DFT results

According to r²SCAN+rVV10 on rev-vdW-DF2 geometries, an ordered monolayer of the alcohol C8H18O (R-OH → RO* + H*, R = octyl, H* on a surface anion) on pristine (101) face of TiO$_{2}$ in the anatase structure (3.45 × 10¹⁴ molecules/cm², 2 per cell) (remark: this kind of calculation missed its lab check; such changes were mostly too negative; protons moved, so the layer isn't quite the equation's product) has a work function change upon coating (vacuum level shift, no band bending) of -1.44 eV.
At the ωB97X-D3(BJ) level, gaseous ZnEt(NCO)⁻ (doublet, anion of: ethyl(isocyanato)zinc) shows a Hirshfeld charge of the zinc atom of 0.05 e, a total Hirshfeld charge of the C₂H₅ ligand of -0.41 e, a Hirshfeld charge on the isocyanato ligand of -0.64 e, a Hirshfeld atomic spin population of zinc of 0.75, a Hirshfeld spin pop. on Et of 0.16 and a Hirshfeld spin population on the isocyanato ligand of 0.08.
According to rev-vdW-DF2, iodine loss from adsorbed TiI$_{2}$ (TiI$_{2}$* → TiI* + I*) on the Si/Ti-terminated C54-TiSi$_{2}$(131) slab with bulk axes a < b < c has a Ti-I bond length in the transition state (breaking bond) of 4.04 angstrom, an abs(ν$_{imag}$) at the TS, rigid slab of 26 cm⁻¹, a Q$_{ads}$^TS (Bader, net) of 0.03 e and a ZPE correction to the forward barrier of -0.01 eV.
At the r²SCAN-D4//PBE0-D3(BJ) level, the gas-phase reaction SiEt3 → SiEt2 + Et shows a DH_298 (bond dissociation enthalpy) of 255.3 kJ/mol.
According to HSE06 on r²SCAN geometries, an O atom (bonded to 2 Ga and 1 Zn at 1.84 to 1.92 Å) in amorphous InGaZnO$_{4}$ with a low mass density of 5.24 g cm⁻³ (defect-free quenched configuration #6) (remark: such values missed their lab check; a learned potential made the glass) has a C_Q(¹⁷O) of 4.50 MHz.
At the CCSD(T)//ωB97X-D3(BJ) level, the gas-phase dissociative electron attachment e⁻ + GaCl(OMe) → GaCl + OCH3⁻ (remark: not checked against measurements) shows a 0 K thermochemical limit for the reaction of -0.04 eV.
According to PBEsol + Boltzmann transport with a constant mean free path, tetragonal ScAg$_{4}$ in I4/m (crystal structure from r2SCAN) (remark: the same calculation in r2SCAN missed its lab check) has a Hall carrier density at 295 K from the absolute value of the average Hall coefficient of 2.37 ×10²² cm⁻³ and a Hall mobility per nm of mean free path at 295 K of 1.62 cm²/Vs.
At the r²SCAN+rVV10//rev-vdW-DF2 level, surface-bound Al(2,4-pentanedionate)(CH$_{3}$) on IrAl (110), Al/Ir-terminated (acac: acetylacetonate) (remark: the same calculation in rev-vdW-DF2 missed its lab check) shows a ΔE$_{f}$ [Al(s), CH$_{4}$(g), H$_{2}$O(g), H$_{2}$(g) reference] of 2.10 eV.
According to r²SCAN+rVV10, SiH3(NMe2) adsorbed on α-cristobalite SiO2(101) with 4.9 F per nm² (coverage 0.61 per nm², intact) (remark: not checked against measurements) has an adsorption energy, defined as E(adsorbate/surface) − E(surface) − E(free adsorbate) of -0.40 eV.
At the LAK + Landauer transport level, substitutional W on Si sites at the Σ11 (113)[1$\bar{1}$0] STGB in fluorite CoSi$_{2}$ (1.07 solutes per nm² of boundary) (remark: the same calculation in r2SCAN missed its lab check on pure metals' clean boundaries; may not be converged) shows an additional specific resistance due to the solute of 0.77 fΩ m², a resistance-area product of 2.84 fΩ m², a 1 − T̄ (T̄ = mean electron transmission probability) of 69.2 % and a conductance per area from the Landauer formula of 0.2442 ×10¹⁵ S/m².
According to rev-vdW-DF2, the reaction between surface-bound SiN(CH$_{3}$)$_{2}$ and H that leaves HN(CH$_{3}$)$_{2}$ and Si adsorbed on a PtSi(011) surface terminated by silicon (Miller indices for b < a < c) (remark: this method missed its lab check; the saddle is only one stage's, and another may be higher; DFT didn't follow the whole path) has an activation energy relative to the separately adsorbed reactants of 1.57 eV.
At the LDA level, perovskite SrTiO3 with 4 Ba for Sr in 8 formula units (one quasi-random cell, (111) film at +2% biaxial strain, space group Cc, pseudocubic axes a ≤ b ≤ c, single domain at 0 K and fixed strain) (remark: the same calculation in r2SCAN+rVV10 missed its lab check; for one orientation of the dopants; the cell is polar, so this may be a frozen ferroelectric's response; omits the quantum motion that keeps real SrTiO3 non-polar) shows a ΔD/(ε$_{0}$ ΔE) normal to the film between E = ±1 MV/cm of 84.6, an electric-field-induced polarisation at 1 MV/cm along the stiffer of the two film-normal directions of 6.75 μC cm⁻² and a dielectric energy storage density under 1 MV/cm perpendicular to the film for the stiffer field sign of 3.37 J/cm³.